| crystal | system | functional | remark | Ir 4f7/2 binding energy (referenced to the Fermi level, calibrated to one measured line) [eV] | Ir 4f7/2 BE shift from the substrate signal [eV] |
|---|---|---|---|---|---|
| clean Ir(111) | surface Ir atom (bonded to H and 9 Ir, and to Si of the adsorbate; 0.1 Å above the adsorbate-free surface's top heavy atom; one of 2 alike) beside reacted SiH2Cl2 (split into Cl2Si (on Ir) and 2 × H (on Ir)), surface concentration Γ = 0.98 nm⁻² | PBEsol ΔSCF on r2SCAN+rVV10 geometries | its lab check passed, but had no case like this; other products may be lower | 60.59 | -0.22 |